We ran LAK on a rutile-type SiO2(100) slab (t_film = 10.5 Å) and found that its ionization potential (IP) is 9.2 eV. When SiO2 (amorphous) is measured, the ionisation energy is 9.4 eV.
We ran WC on a Ruddlesden-Popper Sr2TiO4(001) slab (space group I4/mmm, No. 139) (t_film = 18.8 Å) (remark: doubtful: it includes the strain energy of another functional's geometry) and found that its E_surf is 0.8 J m-2.